Relaxed structures from a DFT study of interstitial Rh in SiC (P63mc); 4H polytype

They can include metastable forms, forms that only their symmetry keeps from distorting, and reference structures, such as a clean host or a free molecule. Many lattices were held, and may come from another functional. Learned potentials proposed many of the starting structures, and made any amorphous part.

A supercell with the defect (80 C, 1 Rh and 80 Si atoms, charge +3), relaxed in r2SCAN:
161
Lattice="-6.1558 10.6622 0 7.6948 -2.6655 -10.0772 -12.3116 -5.3311 0" pbc="T T T"
Si -3.077 -5.328 -10.075
Si -4.617 -2.665 -10.073
Si -1.542 -2.668 -10.075
Si -6.152 -0.001 -10.075
Si -3.078 0 -10.074
C -6.157 -5.334 -8.185
C -3.077 -5.335 -8.184
C -7.699 -2.665 -8.186
C -4.62 -2.665 -8.187
C -1.55 -2.672 -8.19
C 1.517 -2.658 -8.197
C 4.499 -2.602 -8.248
C -9.231 -0.005 -8.182
C -6.157 0.004 -8.185
C -3.079 0.001 -8.189
C -0.014 -0.024 -8.194
C 3.067 -0.005 -8.202
C 1.535 2.529 -8.247
C -10.768 2.67 -8.183
C -7.57 2.737 -8.247
C -4.587 2.674 -8.194
C -1.528 2.668 -8.186
C -3.07 5.336 -8.188
C -0.002 5.329 -8.18
C -6.136 5.352 -8.195
Si -6.15 -3.549 -7.553
Si -3.082 -3.549 -7.554
Si -0.009 -3.542 -7.559
Si -4.611 -0.891 -7.554
Si -1.551 -0.902 -7.557
Si 1.528 -0.892 -7.559
Si 4.594 -0.848 -7.561
Si -0.033 1.724 -7.559
Si 3.102 1.737 -7.561
Si -6.091 1.777 -7.561
Si -3.069 1.772 -7.556
Si -9.004 1.912 -7.648
Si 1.535 4.18 -7.647
Si -4.613 4.446 -7.557
Si -7.664 4.499 -7.56
Si -3.139 7.106 -7.56
Si -0.227 7.234 -7.647
Si -4.615 -6.187 -7.526
Si -7.666 -0.903 -7.528
Si -1.566 4.425 -7.526
Rh -10.769 0.889 -6.884
C -7.694 -6.219 -5.67
C -9.232 -3.556 -5.669
C -6.155 -3.553 -5.662
C -3.078 -3.55 -5.662
C -10.776 -0.892 -5.651
C -7.68 -0.896 -5.652
C -4.614 -0.889 -5.663
C -1.54 -0.889 -5.664
C 1.537 -0.889 -5.665
C -12.313 1.778 -5.655
C -9.232 1.78 -5.654
C -6.153 1.778 -5.672
C -3.078 1.773 -5.664
C -0.003 1.775 -5.668
C -7.694 4.446 -5.67
C -4.62 4.444 -5.665
C -6.158 7.109 -5.665
C -3.08 7.107 -5.669
C -1.557 4.432 -5.647
C -10.771 4.462 -5.649
Si -6.161 -5.317 -5.029
Si -7.686 -2.677 -5.029
Si -4.613 -2.663 -5.035
Si -1.539 -2.663 -5.04
Si -9.168 -0.038 -4.963
Si -6.137 0.001 -5.032
Si -3.075 -0.004 -5.038
Si -0.004 -0.01 -5.039
Si 3.069 -0.006 -5.033
Si -1.548 2.648 -5.027
Si 1.537 2.617 -5.031
Si -10.771 2.744 -4.962
Si -7.653 2.69 -5.037
Si -4.607 2.67 -5.04
Si -9.222 5.35 -5.028
Si -6.15 5.338 -5.038
Si -3.096 5.332 -5.028
Si -0.068 5.291 -4.961
Si -4.626 7.999 -5.038
Si -1.578 8.018 -5.032
C -10.773 -2.66 -3.155
C -7.693 -2.664 -3.151
C -6.157 0 -3.154
C 0 0 -3.151
C -13.845 2.662 -3.157
C -7.704 2.659 -3.164
C -4.615 2.666 -3.16
C -12.308 5.331 -3.15
C -6.157 5.33 -3.151
C -7.694 7.996 -3.15
C -4.616 7.995 -3.151
C -9.23 -5.33 -3.149
C -4.615 -2.666 -3.15
C -12.317 -0.003 -3.118
C -9.233 -0.004 -3.121
C -3.078 -0.001 -3.149
C -10.773 2.669 -3.119
C -1.539 2.662 -3.144
C -9.23 5.332 -3.147
C -3.08 5.331 -3.145
Si -10.774 -4.447 -2.527
Si -7.684 -4.437 -2.527
Si -12.316 -1.789 -2.503
Si -9.228 -1.789 -2.505
Si -6.15 -1.776 -2.52
Si -3.078 -1.779 -2.527
Si -13.862 0.889 -2.504
Si -10.773 0.888 -2.497
Si -7.685 0.888 -2.51
Si -4.62 0.891 -2.535
Si -1.54 0.885 -2.523
Si -6.152 3.547 -2.538
Si -15.391 3.554 -2.525
Si -12.317 3.563 -2.505
Si -9.225 3.563 -2.506
Si -3.08 3.552 -2.518
Si -10.768 6.223 -2.518
Si -7.693 6.222 -2.525
Si -4.618 6.218 -2.523
Si -6.156 8.883 -2.536
C -6.162 3.534 -0.651
C -10.769 -4.441 -0.623
C -12.31 -1.78 -0.617
C -9.233 -1.782 -0.619
C -6.149 -1.774 -0.627
C -13.852 0.891 -0.617
C -10.774 0.888 -0.617
C -7.7 0.885 -0.626
C -4.632 0.895 -0.648
C -1.539 0.887 -0.619
C -15.387 3.556 -0.623
C -12.313 3.556 -0.618
C -9.231 3.555 -0.619
C -3.078 3.553 -0.622
C -13.828 6.231 -0.643
C -10.764 6.221 -0.625
C -7.691 6.22 -0.621
C -4.618 6.218 -0.62
C -9.231 8.886 -0.623
C -6.153 8.885 -0.632
Si -3.106 0.013 -0.06
Si -15.356 5.349 -0.059
Si -6.158 5.298 -0.06
Si -7.685 -2.658 -0.006
Si -6.163 0.001 -0.01
Si 0.002 -0.009 -0.038
Si -7.701 2.655 -0.005
Si -4.621 2.663 -0.018
Si -1.538 2.668 -0.001
Si -12.299 5.335 -0.006
Si -9.234 5.331 -0.002
Si -3.075 5.329 -0.002
Si -10.772 7.994 -0.006
Si -7.687 8.001 -0.038
Si -4.623 8 -0.037
